DFT results

gas-phase reaction In(iPr)Cl2 → InHCl2 + propene
functional: CCSD(T)//PBE0-D3(BJ)
remark: not checked against measurements
ΔH‡ (298 K), one step: 208.3 kJ mol⁻¹

the gas-phase reaction ZnMe(iBu) → ZnHMe + Me2C=CH2
functional: r²SCAN-D4//PBE0-D3(BJ)
remark: not checked against measurements
ΔH‡ (298 K), one step: 158.6 kJ mol⁻¹

the gas-phase reaction Al(Me-amd)Cl2 → Al(CH3)Cl2 + CH3NCNCH3, Me-amd: N,N'-dimethylacetamidinate
functional: PBE0-D3(BJ)
remark: the same calculation in ωB97M-V missed its lab check on main-group barriers; the saddle lies below the separated products; a bond opens before this saddle, over an unknown barrier
enthalpy of activation at 298 K for a single step: 249.2 kJ mol⁻¹
activation entropy of an individual reaction step at 298 K and 1 bar: 4 J/(mol K)

gas-phase abstraction Ru(C2H5)Cp(CO)2 + NH2 → Ru(CH3CH)Cp(CO)2 + NH3
functional: PBE0-D3(BJ)//ωB97X-D3(BJ)
remark: the same calculation in ωB97M-V missed its lab check on activation energies
activation enthalpy at 298 K relative to the separated reactants on the doublet surface: -7.6 kJ mol⁻¹

gas-phase ligand exchange between TiBr4 and SiCl4 to form TiBr3Cl and SiBrCl3
functional: PBE0-D3(BJ)//ωB97X-D3(BJ)
remark: not checked against measurements
enthalpy of the singlet transition state relative to the separated reactants at 298 K: 113.6 kJ mol⁻¹

silylation channel of the gas-phase MoO2Cl2 + SiH2Cl2 reaction leading to MoO2(SiHCl2)Cl + HCl
functional: r²SCAN-D4//ωB97X-D3(BJ)
remark: not checked against measurements
enthalpy of the singlet transition state relative to the separated reactants at 298 K: 156.4 kJ mol⁻¹

the gas-phase protolysis ZrF4 + CH3OH → Zr(CH3O)F3 + HF
functional: CCSD(T)//ωB97X-D3(BJ)
remark: the same calculation in ωB97M-V missed its lab check on activation energies; the saddle lies below the separated products; its basis overbinds saddles with such heavy atoms, so the barrier is probably too low
enthalpy of the singlet transition state relative to the separated reactants at 298 K: -11.0 kJ mol⁻¹

the gas-phase oxidative addition Ru(C2H5)Cp(CO) + SiH4 → RuH(C2H5)(SiH3)Cp(CO)
functional: ωB97M-V//ωB97X-D3(BJ)
remark: this method missed its lab check on activation energies; part of the path wasn't followed, so the barrier may be higher
enthalpy of the singlet transition state relative to the separated reactants at 298 K: 47.0 kJ mol⁻¹

gas-phase oxidative addition Ru(cymene) + NH3 → RuH(cymene)(NH2), cymene: p-cymene
functional: PW6B95-D3(BJ)//ωB97X-D3(BJ) (ωB97X-V for some structures)
remark: the same calculation in ωB97M-V missed its lab check on activation energies
enthalpy of the singlet transition state relative to the separated reactants at 298 K: 20.5 kJ mol⁻¹

gas-phase abstraction Ni(tmeda)Cl2 + OH → Ni(CH3N(CH3)CH2CHN(CH3)CH3)Cl2 + H2O, tmeda: tetramethylethylenediamine
functional: PW6B95-D3(BJ)//ωB97X-D3(BJ)
remark: the same calculation in ωB97M-V missed its lab check on activation energies; spin-contaminated
activation enthalpy at 298 K relative to the separated reactants on the doublet surface: 10.8 kJ mol⁻¹

gas-phase ligand exchange between AlH(CH3)2 and Si2H6 to form AlH2(CH3) and CH3SiH2SiH3
functional: r²SCAN-D4//ωB97X-D3(BJ)
remark: not checked against measurements
enthalpy of the singlet transition state relative to the separated reactants at 298 K: 74.0 kJ mol⁻¹

gas-phase reaction Al(OEt)3 → Al(OH)(OEt)2 + C2H4
functional: ωB97M(2)//PBE0-D3(BJ)
remark: not checked against measurements
ΔH‡ (298 K), one step: 265.8 kJ mol⁻¹

gas-phase reaction Ir(C5Me5)(chd) + H2 → IrH(chd) + C5Me5H, chd: 1,3-cyclohexadiene
functional: ωB97M-V//PBE0-D3(BJ)
remark: not checked against measurements; the saddle lies below the separated products; oxidative addition wasn't searched
one-step activation enthalpy at 298 K relative to the separated reactants: 158.5 kJ mol⁻¹
ΔG‡ (298 K, 1 bar), one step, relative to separated reactants: 193 kJ mol⁻¹
ΔG‡ (500 K, 1 bar), one step, relative to separated reactants: 218 kJ mol⁻¹
ΔG‡ (700 K, 1 bar), one step, relative to separated reactants: 243 kJ mol⁻¹

gas-phase reaction MoH2Cp2 + Si(NH2)3 → MoHCp2 + SiH(NH2)3, second reactant: a molecular model of a K centre, which is a threefold Si with an unpaired electron; surface modeled: silicon nitride
functional: PBE0-D3(BJ)//ωB97X-D3(BJ)
remark: not checked against measurements
activation enthalpy at 298 K relative to the separated reactants on the doublet surface: -44.5 kJ mol⁻¹

gas-phase reaction Si(CH3)3(N(CH3)2) + Si(OCH3)(OSiH3)3 → Si(CH3)3(OSi(OSiH3)3) + N(CH3)3, second reactant: a molecular model of a methoxy group; surface modeled: silica
functional: r²SCAN-D4//ωB97X-D3(BJ)
remark: not checked against measurements
enthalpy of the singlet transition state relative to the separated reactants at 298 K: 235.2 kJ mol⁻¹

gas-phase reaction Zr(NMe2)3(StBu) → Zr(NMe2)3(SH) + Me2C=CH2
functional: r²SCAN-D4//ωB97M-V
remark: not checked against measurements
ΔH‡ (298 K), one step: 199.5 kJ mol⁻¹